DFT results

According to DFT (LDA), IrCo(11-20) surface (space group P-6m2, hexagonal) (7.9 Å slab) has a calculated band gap of 0.00 eV.

According to DFT (r2SCAN), Ti2Ru4Ni2Al3Si (space group I4mm, tetragonal) has a density of 7.658 g/cm³, a mean distance to the nearest neighbour of 2.539 Å, a lattice constant a of 4.269 Å, a lattice constant c of 17.28 Å, a mean distance from Al to its 14 nearest neighbours of 2.755 Å and a mean distance from Si to its 14 nearest neighbours of 2.713 Å.

At the PBEsol+SOC level, NaCl-type GdP(110) surface (10.0 Å slab) shows a density of states within about 0.2 eV of the Fermi level of 0.319 states/eV per atom, a largest spin moment on one atom of 6.777 μB and a largest orbital moment on one atom, in size of 0.065 μB.

At the PBEsol+U level, Ce replacing Ba in cubic BaMoO3 (Ce doping level: 25%) shows a largest spin moment on one atom of 0.957 μB.

At the PBEsol+DMFT level, Sr2TaTiNi2As4 (space group C222, orthorhombic) shows a largest lasting moment of a d shell in the paramagnet of 0.275 μB, a largest instantaneous moment of a d shell of 1.639 μB and a mass enhancement of the quasiparticles of 1.211.

At the hybrid DFT (HSE06) level, Ni2Al5(001) surface (space group C2/c, monoclinic) (9.9 Å slab) (remark: doubtful: it includes the strain energy of another functional's geometry) shows a surface energy of 1.70 J/m2.

According to rVV10, a neutral Ga vacancy (site 1 of 4) in Ga4Al4Se7S (space group P3m1, trigonal) (calculated in a cell of 48 atoms) (remark: doubtful: the moment doesn't fit the electron count, so bands are partly filled on this k-mesh) has a net spin moment of the cell of 0.625 μB and a largest spin moment on one atom of 0.042 μB.

At the DFT (r2SCAN) level, La3AuAg3(100) surface (space group Imm2, orthorhombic) (5.6 Å slab) shows a mean distance to the nearest neighbour of 2.944 Å, a distance between the film's outermost nuclei of 3.916 Å and a shortest distance between two atoms of 2.774 Å.

According to DFT-PBEsol, the neutral Cl self-interstitial in RbNiInCl6 (space group P312, trigonal) (calculated in a cell of 27 atoms) has a net spin moment of the cell of 5 μB and a largest spin moment on one atom of 1.284 μB.

At the TM level, CaPt3P (space group I4mm, tetragonal) shows a density of states within about 0.4 eV of the Fermi level of 0.487 states/eV per atom.

At the PBEsol+DMFT level, La2MnPt3As4 (space group P-4m2, tetragonal) (remark: not the ground state) shows a largest lasting moment of a d shell in the paramagnet of 3.547 μB and a largest instantaneous moment of a d shell of 3.686 μB.

According to DFT (r2SCAN), CsKAg2F6 (space group I422, tetragonal) has a volume of 16.7 Å³/atom.